First-principles data

Calculations on Nb-doped MgZnO₂ (Pmc2₁) with 3.12% of the Mg sites replaced by Nb (6.6×10²⁰ cm⁻³) (ordered alloy, periodic array of neutral dopants, at the undoped r2SCAN lattice, site symmetry m) with r²SCAN (remark: not checked against measurements) yield a mean nearest-neighbor distance of Nb of 2.062 Å, a shortest nearest-neighbor distance of Nb of 2.025 Å, a longest nearest-neighbor distance of Nb of 2.169 Å, a displacement of Nb from the lattice site of 0.35 Å, a magnetic moment per dopant of 2.01 μB and a mean nearest-neighbor distance of the replaced atom in the undoped host of 1.964 Å.